Simulation summary

Na5Ba4SrMg5Ga5Se20 [P1]
functional: DFT-r2SCAN
static εr: 11.5

Li3Ag3PbBr8 [R3m]
functional: DFT-HSE06
computed band gap: 3.19 eV

Ba3Pb3TiNb4O18 [R3m]
functional: DFT-HSE06
computed lowest direct bandgap: 3.77 eV
computed energy gap including spin-orbit interaction: 3.70 eV
theoretical density: 7.31 g/cc
formation energy ΔEcp relative to the most competing phases: 26 meV per atom

In2N [#164]
functional: DFT-r2SCAN
average volume per atom: 19.9 Å³/atom

WSn4O11 [#2]
functional: DFT-HSE06
computed band gap: 3.48 eV

Mn2Cr3Li13Si10HF10 [#99]
functional: DFT-r2SCAN
modulus of rigidity (G): 82 GPa
E: 193 GPa

In2Ba6KO6 [#139]
functional: DFT-PBEsol
magnetization M: 0.00 Bohr magnetons per atom

VOF4 [#11]
functional: DFT-r2SCAN
E_form: -2.57 eV/atom

GeOsS [Pmn21]
functional: HSE06 with spin-orbit coupling where it matters, over all directions
me*: 0.69 m_e

Sm2RhAg [Fm-3m], (110) surface
functional: DFT-r2SCAN
surface energy γ: 0.96 J/m²

Pa2Fe3Co [R-3m]
functional: DFT-r2SCAN
hyperbolic window width ΔE: 0.00 eV
CIE 1976 a,b chroma: 1
L* colour parameter: 82
a* (redness/greenness): 1
CIELAB yellow-blue coordinate b*: 1
lowest plasma energy Ep over electric-field directions: 2.14 eV

MoBO3 [R-3c]
functional: DFT-r2SCAN
magnetization M: 0.00 Bohr magnetons per atom